1. Zn incorporated into AlN: HSE06 level and multiphonon plus radiative capture, with detailed balance peak temperature in the DLTS spectrum 406 K
2. Li–O complex in Al6Ga30N36: HSE06 level and multiphonon plus radiative capture, with detailed balance peak temperature in the DLTS spectrum 450 K
3. Hg incorporated into Al12Ga24N36: HSE06 level and multiphonon plus radiative capture, with detailed balance peak temperature in the DLTS spectrum 615 K
4. Sr–O complex in Al4Ga32N36: HSE06 level and multiphonon plus radiative capture, with detailed balance peak temperature in the DLTS spectrum 329 K
5. Ba incorporated into Al3Ga33N36: HSE06 level and multiphonon plus radiative capture, with detailed balance peak temperature in the DLTS spectrum 679 K